Calculated properties

Formula, Symmetry, Case, Theory, Remark, Result
"intermediate, Si-N cleavage in Si(OH)3-NH2 by HF (aq), SiN_x cluster model", -, "no further explicit waters, etchant at 1 mol/L, associative path; at this point: adduct", ωB97M-V/SMD//B3LYP-D4, -, Wiberg bond index (WBI) for the Si-N bond to the departing group 0.42; IAO charge on the central Si atom 1.92 e; partial charge on the leaving nitrogen from intrinsic atomic orbital analysis -0.77 e; WBI of the newly formed Si–F bond 0.51
otherwise clean GaAs(110) surface, -, "reaction AsH3(g) + CH3* → AsH2* + CH4(g) (exchange with a surface group; the molecule's H atom bonds to the surface group's C atom, and the rest of the molecule stays on the surface) at a surface Ga atom, H bonded to a neighbouring As, A = 1.35 nm² per cell", rev-vdW-DF2//r2SCAN+rVV10, not checked against measurements, "energy change on going from the separated reactants to the separated products -0.90 eV; product-complex energy relative to the separated reactants (products adsorbed, not yet desorbed) -1.07 eV; desorption energy of the volatile product 0.17 eV"
hydroxylated wurtzite ZnO(0001) (5.6 bridging OH/nm²), -, "Si atom (in H8NSi3; bonded to 4 H and N) of reacted trisilylamine (split into H8NSi3 (on O and Zn) and H (on Zn)), θ = 0.92 nm⁻²", r2SCAN ΔSCF on r2SCAN+rVV10 geometries, "its lab check passed, but had no case like this; the slab has an unscreened polarization field; the slab's own field lowers the top's lines by roughly 0.2 eV against the substrate's; other products may be lower", "Si 2p3/2 BE (vs. E_vac of the adsorbate-free surface, one-point calibration to experiment) 104.04 eV"
4H-SiC, P63mc, "chlorine–titanium defect pair (Cl_C–Ti_Si), lowest formation energy configuration for each q", DFT (r2SCAN), not checked against measurements, "lowest eigenvalue of the elastic dipole tensor in charge state +2, with the Fermi level at the VBM (positive for lattice expansion) 5.1 eV; intermediate principal value of the elastic dipole tensor (positive = expansive) for charge state +2, Fermi level at the VBM 29.4 eV; P_max(q = +2, EF = E_VBM), largest eigenvalue of the elastic dipole tensor (positive = expansion) 31.3 eV"
adsorbed O2 on Rh(100), -, -, RPBE//rev-vdW-DF2, the same calculation in rev-vdW-DF2 missed its lab check on binding energies, Gibbs adsorption energy within the harmonic approximation at 200 °C and 10 Pa -0.07 eV; Gibbs adsorption energy within the harmonic approximation at 300 °C and 10 Pa 0.18 eV; Gibbs adsorption energy within the harmonic approximation at 400 °C and 10 Pa 0.42 eV
GaN, -, "tungsten substituting for gallium (W_Ga), charge +2, spin 1/2, about Cs symmetry, nucleus: Ga with 4 N at 1.92 to 2.01 Å, 3.23 Å from the atom with the most spin", PBEsol on HSE06 geometries, the isotropic part lacks core polarization, isotropic hf interaction constant a of ⁶⁹Ga 169 MHz; ⁶⁹Ga anisotropic hyperfine parameter b (A∥ = a + 2b) 7.23 MHz
amorphous Ga-Zn oxide (Ga:Zn = 2:1), -, "O atom (bonded to 2 Ga and 1 Zn; 3.13 Å from the defect) at an O vacancy (charge 0; the missing O was bonded to 2 Ga and 1 Zn; nearest metals Ga at 1.7 Å, Zn at 1.7 Å, Ga at 2.4 Å, Ga at 3.2 Å and Ga at 3.5 Å)", DFT (r2SCAN), not checked against measurements; a learned potential made the glass; with the core hole its sign may differ, initial-state O 1s core-level binding energy shift relative to the O average in the defect-free film -0.10 eV; initial-state chemical shift of the O 1s XPS binding energy from the same atom's defect-free value -0.23 eV
non-crystalline In–Ga–Zn oxide with [In]:[Ga]:[Zn] = 1:1:2, -, "Zn atom (bonded to 4 O at 1.89 to 2.02 Å), undefected host, quenched structure no. 8", HSE06 on r2SCAN geometries, such values missed their lab check; a learned potential made the glass, electric quadrupole interaction constant C_Q(⁶⁷Zn) 19.5 MHz
cubic Sc2O3, Ia-3, "N on O's site next to a vacancy of Sc, charge +4, C1 symmetry, local vibrational mode: the highest of 5 found about its light atoms", HSE06 at r2SCAN's lattice, "its lab check passed, but had no case like this", ω_harm 1593 1/cm
the gas-phase ion-pair formation e⁻ + SeMe(NHtBu) → SeMe⁻ + NHtBu⁺ (rearranged) + e⁻, -, -, CCSD(T)//ωB97X-D3(BJ), not checked against measurements, thermochemical threshold at 0 K 5.64 eV
"MoS2 (2H polytype, P63/mmc) containing 7.7×10²⁰ N atoms per cm³ on 2.08% of its S lattice sites", -, "bulk layered host at its undoped r2SCAN+rVV10 lattice constants, regularly spaced neutral dopants, without spin-orbit effects", TASK on r2SCAN+rVV10 geometries, not checked against measurements, doping-induced shift of the lowest sublevel of the split valence band edge -0.612 eV; spectral weight of the lowest sublevel of the split valence band edge 17 %; doping-induced shift of the second-lowest sublevel of the split valence band edge 0.176 eV; spectral weight in the next-to-lowest level arising from valence band edge splitting 80 %
"adsorption structure of C2H4 on bare, non-hydroxylated β-Si3N4(0001)", -, "intact molecule, surface coverage 0.67 nm^-2", RPBE-D3//r2SCAN+rVV10, "not checked against measurements; the surface is metastable, as it has a lower form", "adsorption energy, negative when adsorption is favourable -2.36 eV"
alpha-quartz SiO2, P3221, "As on Si's site next to S on O's site, charge 0, spin 1/2, about C1 symmetry, nucleus: O with 2 Si at 1.61 Å, 6.27 Å from the atom with the most spin", hybrid DFT (HSE06), -, principal component of A(¹⁷O) with the smallest absolute value -3.63 MHz; ¹⁷O A-tensor eigenvalue of intermediate magnitude -3.75 MHz; principal component of A(¹⁷O) with the largest absolute value -8.33 MHz; core contribution to the ¹⁷O Fermi contact term 1.09 MHz
gas-phase oxidative addition of HBr to RhH(CO)3 to form RhH2Br(CO)3, -, -, PW6B95-D3(BJ)//ωB97X-D3(BJ), the same calculation in ωB97M-V missed its lab check on activation energies, activation enthalpy at 298 K relative to the separated reactants on the singlet surface 19.5 kJ/mol
amorphous Ta60Ti15N25, -, melt-quenched, LDA on PBEsol geometries, a learned potential made the glass, D(EF) 0.61 states/(eV atom)
vitreous Y2Si2O7, -, "one H2O molecule, single-cell bottleneck, center-to-nearest-atom distance 1.05 Å in the pristine glass, closest approach 1.55 Å between H and O", transition-state theory on r2SCAN+rVV10, "not checked against measurements; a learned potential made the glass; bonds of the glass change; may hold only below about 10^-6 Pa; for the intact gas, which may also react with the glass; what the saddle joins is unconfirmed; the barrier is only a lower bound for its path; a lower path may be missing; uncertain by an order of magnitude or more; a real film may be far more permeable", "cell-specific log10 permeability (mol/(m s Pa), dilute gas, T = 25 °C) -38.2"
wurtzite AlN, P63mc, "O on N's site next to Si on Al's site, charge +1, spin 1/2, about Cs symmetry, nucleus: Al with 1 O at 1.82 Å and 3 N at 1.86 to 1.89 Å, 3.35 Å from the atom with the most spin, mean of 2 alike", hybrid DFT (HSE06), this charge is never the stable one; the isotropic part lacks core polarization, a_iso(²⁷Al) -4.34 MHz; b(²⁷Al) = (A∥ − A_iso)/2 0.88 MHz
ordered inverse spinel Zn2SnO4, P4122, "molybdenum substituting for zinc (Mo_Zn), at the 4a Wyckoff position with 6 O nearest neighbours, average distance 2.13 Å", hybrid DFT (HSE06), a lower state may be missing; less sure for a partly filled d or f shell; the host's gap may be too narrow, (+4/+3) charge transition level above the VBM 0.60 eV; (+4/+3) charge transition level below the CBM 2.72 eV; (+3/+2) charge transition level above the VBM 1.43 eV; (+3/+2) charge transition level below the CBM 1.89 eV; (+2/+1) charge transition level above the VBM 2.28 eV; (+2/+1) charge transition level below the CBM 1.03 eV
formation of rearranged Co(OAc)2⁻ and neutral OAc by DEA to gaseous Co(OAc)3, -, -, ωB97M-V//ωB97X-D3(BJ), not checked against measurements, thermochemical threshold at 0 K 1.18 eV
fluorite CaF2, -, "sodium substituting for calcium (Na_Ca), spin-polarized, total moment 1 μB at charge state 0 and 0 μB at charge state -1", DD-r2SCAN, "the carrier changes its orbital on the way; such barriers missed their lab check, and real ones can be far lower", "height of the crossing point above the initial-state minimum in the configuration coordinate diagram, electron capture at q = 0 2.10 eV; ΔEb for h⁺ capture (Marcus), initial charge state -1 0.00 eV"
"Ge(100)-p(2×2) (clean, buckled dimers)", -, "band of the umbrella of CH3 bonded to Si (3 modes per cell) at the reacting site after the step SiMe3(NMe2) → SiMe3* + NMe2*, 1.3 nm² per periodic cell", DFT (PBEsol), the product may have lower forms, intensity-weighted band center in the harmonic approximation 1194 1/cm
the reaction Hacac* → acac* + H* on Ir(100), -, "Hacac: acetylacetone (enol), acac: acetylacetonate", r2SCAN+rVV10//rev-vdW-DF2, the same calculation in rev-vdW-DF2 missed its lab check, activation energy (Ea) relative to the adsorbed reactant state 0.91 eV; energy of the activated complex relative to the reactant in the gas phase -1.83 eV
baddeleyite-type HfO2, -, "carbon–scandium defect pair (C_O–Sc_Hf), charge 0, spin 1/2, on the O site with 3 Hf at a mean 2.08 Å, about C1 symmetry, nucleus: O with 4 Hf at 2.11 to 2.27 Å, 2.55 Å from the atom with the most spin", hybrid DFT (HSE06), -, ¹⁷O Fermi contact term -13.5 MHz; electron–nuclear dipolar coupling constant T for ¹⁷O (A∥ = A_iso + 2T) -4.19 MHz; Voronoi atomic spin population ρ 0.031 electrons; s-orbital spin population in the atom's PAW sphere 0.002 electrons; p-orbital spin population in the atom's PAW sphere 0.018 electrons
the aqueous cleavage of the W-O bond of WO2(OH)-OWO2OH (a cluster model of WO3) by H3PO4, -, "1 further explicit water, etchant at 1 mol/L, a path on which the metal first binds the new group", PBE0-D3(BJ)/SMD//B3LYP-D4, "this method missed its lab check; includes the metal's uptake of water; the metal may hold too few waters; forms with a further bridge, which can be much lower, were left out", "product-complex free energy at 25 °C, referenced to the free reactants -7.1 kJ/mol"
transition state of the gas-phase reaction Ti(N(CH3)2)4 + Si(NH2)4 → Ti(N(CH3)2)3(NH2) + Si(NH2)3(N(CH3)2), -, "singlet path, step 2 of 2; second reactant: a molecular model of an amino group; surface modeled: silicon nitride", ωB97X-D3(BJ), -, Si–N separation for the bond created by the reaction 1.80 Å; MBO of the Si–N bond that forms in the reaction 0.84
cubic Y2O3, Ia-3, "F on O's site next to F on O's site, charge +1, spin 1/2, about C1 symmetry, nucleus: O with 4 Y at 2.21 to 2.30 Å, 4.66 Å from the atom with the most spin", PBEsol on HSE06 geometries, this charge is never the stable one, ¹⁷O Fermi contact term -12.8 MHz; electron–nuclear dipolar coupling constant T for ¹⁷O (A∥ = A_iso + 2T) -2.90 MHz; Voronoi atomic spin population ρ 0.061 electrons
gaseous Mo(SiF2I)I3, -, -, ωB97M-V//ωB97X-D3(BJ), "the singlet is spin-contaminated, so the true gap may be twice this", singlet–triplet splitting E(S) − E(T) 53.6 kJ/mol
lone W ad-atom on Mo(211), -, -, transition-state theory on PBEsol with r2SCAN+rVV10's prefactor, "the same calculation in r2SCAN+rVV10 missed its lab check on barriers; the adatom is metastable, as it's lower once it enters or rearranges the surface; the prefactor is assumed, and may be tenfold off", per-path rate constant for adatom exchange with a surface atom at 25 °C 5.8e-09 s⁻¹; per-path rate constant for adatom exchange with a surface atom at 100 °C 7.7e-05 s⁻¹; per-path rate constant for adatom exchange with a surface atom at 250 °C 3.9 s⁻¹; per-path rate constant for adatom exchange with a surface atom at 400 °C 1600 s⁻¹
an O vacancy near the interface of amorphous Al2O3 on ZnO(11-20), -, "2.1 Å into the amorphous Al2O3 from interface 1, at a site bonded to 3 Al", hybrid DFT (HSE06), one site in one model; one charge is only metastable; not converged with the cell's size; a charge may be bound only by the small cell; a lower structure may be missing; this method missed its lab check; includes rebonding, "trap energy ET − Ev in ZnO band-edge reference, vertical transition +1 → +2 1.54 eV; E_relax after vertical transition (+1 → +2) 2.97 eV; configuration coordinate displacement ΔQ for the +2/+1 transition 18.0 amu^½ Å"
clean surface of Al2O3 in the amorphous phase, -, "C atom (bonded to 3 H and O) of intact adsorbed MeOH, θ = 0.90 nm⁻²", r2SCAN on r2SCAN+rVV10 geometries, "one small patch, and a learned potential made the glass; at best metastable, as a reacted form is lower", "Bader charge on C in the ground state 0.43 e; final-state partial charge on C from Bader analysis, including the charge of the core hole -0.63 e; core-hole-induced increase in the adsorbate's Bader electron count (overestimates CT) 0.14"
amorphous InGaZnO4 with a surface OH density of 6.9 nm⁻², -, "band of the bend of OH bonded to Ga and Hf (the higher in wavenumber of 2 such; one mode per cell) at the reacting site after the step O-HfCl3* + H2O → O-HfCl2(OH)* + HCl (earlier: HfCl4 binds at O-H and loses Cl as HCl), 1.2 nm² per periodic cell", DFT (PBEsol), "not checked against measurements; one small patch, and a learned potential made the glass; other bonds also changed, which the equation doesn't show; the product may have lower forms; rough, from few k-points", "infrared intensity per cell, sum of the two in-plane polarizations 400 km/mol"
vitreous Hf2Si2O5N2, -, "reaction Si-O + H2 → Si-H + H-O of one molecule with one Si-O bond, selected typical bond: 1.66 Å, target Si coordination: 2 O and 2 N, leaving O coordination: 1 Si and 2 Hf, angles to the bond at that O: 92°, 97°", r2SCAN on r2SCAN+rVV10 geometries, not checked against measurements; a learned potential made the glass; the search is unsure in glasses with a metal, relative energy ΔE of the reactant complex (free gas + empty glass = 0) 1.04 eV